Calculated properties

BaSr$_2$Ru$_3$O$_9$ (R3m) by DFT-LDA (remark: doubtful: it includes the strain energy of another functional's geometry) => ΔH$_f$ -2.33 eV atom⁻¹
Hf$_2$Ti$_2$C$_3$N (R$\bar{3}$m), (11$\bar{2}$0) slab, 7.9 Å film by HISS => calculated energy gap 0.00 eV
9R Cu by r²SCAN => D(E) averaged from about 0.2 eV below to about 0.2 eV above E$_F$ 0.296 states/eV per atom, average electron speed at the Fermi level 10.34 10⁵ m/s
MnAu3Cu4 (Pmma), Fe substituting for Mn, 1 in 4 by r²SCAN => a-axis length 8.864 angstrom, unit-cell edge length b 5.582 angstrom, lattice parameter c 4.590 angstrom, avg. dopant–NN distance (12 neighbors) 2.686 angstrom, volumetric strain based on volume per atom -0.468 %
Ba$_2$Mg$_2$ScBi$_4$ (C2/m) by GGA-PBEsol => D(E) averaged from about 0.2 eV below to about 0.2 eV above E$_F$ 0.226 states/eV per atom, arithmetic mean of the Voigt and Reuss shear moduli 17.19 GPa, polycrystalline Young's modulus (Hill) 44.55 GPa, ν$_H$ 0.296, longitudinal wave velocity of the polycrystalline aggregate 2.904 km s⁻¹, speed of sound (shear waves, polycrystal) 1.563 km s⁻¹
Rb$_2$PdF$_3$Br (Amm2), (110) slab, 7.2 Å film by HSE (remark: doubtful: the cells may differ in a second way, such as a distortion that only some of them made, so their differences needn't come from the stated change) => ionization potential (IP) 6.15 eV
CuGa$_2$AsSe$_2$ (Cmc2$_1$), (010) slab, 3.4 Å film by HSE => calculated energy gap 2.46 eV
Sr$_3$Pd$_2$Al$_9$ (Immm) by r²SCAN => a-axis length 4.453 angstrom, unit-cell edge length b 10.32 angstrom, lattice parameter c 12.85 angstrom
SrCuCo2F8 (Cmmm, orthorhombic), (010) surface plane, 3.6 Å slab by PBEsol+DMFT => largest long-lived d-shell local moment in the paramagnetic state 2.933 μ_B, largest instantaneous d-shell magnetic moment 2.944 μ_B
AuSn (P4/mmm), (110) slab, 19.5 Å film by r²SCAN => D(E) averaged from about 0.2 eV below to about 0.2 eV above E$_F$ 0.388 states/eV per atom
Mo$_2$ReSnS$_8$ (Cm), antimony at the molybdenum position, 1 in 4 by r2SCAN+rVV10 => D(E) averaged from about 0.4 eV below to about 0.4 eV above E$_F$ 0.213 states/eV per atom
1T-NbS2 (P-3m1), C substituting for S, 2.78% C by r²SCAN (remark: doubtful: the cells may differ in a second way, such as a distortion that only some of them made, so their differences needn't come from the stated change) => D(E) averaged from about 0.4 eV below to about 0.4 eV above E$_F$ 0.454 states/eV per atom
VHf3NbC5 (Imm2), (010) surface, 9.0 Å film by r2SCAN+SOC (remark: doubtful: it includes the strain energy of another functional's geometry) => surface energy per unit area 1.57 J/m2
AgCd2InS4 (I-42m), Ti substituting for In, 1 in 5 by r²SCAN => calculated largest spacing between adjacent energy levels near the Fermi level 1.256 eV, calculated occupied-unoccupied gap 0.056 eV
Cu$_4$TiTe$_4$ (I$\bar{4}$2m) by GAM => median energy of optical transitions 2.685 eV
Mg$_7$CuO$_8$ (P4/mmm), neutral magnesium vacancy defect (site 1 of 4), 32-atom cell by HSE12s (remark: doubtful: a missing or small moment may come from starting with too little spin, or none) => D(E) averaged from about 0.4 eV below to about 0.4 eV above E$_F$ 0.000 states/eV per atom